Task: estimate the rev-vdW-DF2 result for Ru(10-11) with adsorbed CHCO.
Answer: net Bader charge on the adsorbate -0.94 e, work function change on adsorption (one adsorbate per 0.93 nm²) -0.20 eV and highest harmonic wavenumber of the adsorbate 2992 cm-1

Task: estimate the r2SCAN+rVV10 result for BMe3 adsorbed on α-cristobalite SiO2(101) with 2.4 OSiMe3 and 2.4 OH per nm² (coverage 0.61 per nm², intact) (remark: one of several forms of this termination).
Answer: net Bader charge on the adsorbate 0.00 e and vacuum level shift on adsorption 0.04 eV

Q: What does rev-vdW-DF2 give for H atom adsorbed on Mo(321) at a F precoverage of 10.8 nm⁻² (1.11 nm² cell)?
A: The net Bader charge on the adsorbate is -0.42 e, the work function change on adsorption is 0.23 eV and the highest harmonic wavenumber of the adsorbate is 1213 cm-1.

Task: estimate the rev-vdW-DF2 result for NH2 on NH/Rh(111) at a precoverage of 7.9 NH/nm² (1.01 nm² cell) (remark: the layer rearranges into a higher form than its reference, and a lower one may exist).
Answer: net Bader charge on the adsorbate -0.28 e, work function change on adsorption -0.19 eV and highest harmonic wavenumber of the adsorbate 3427 cm-1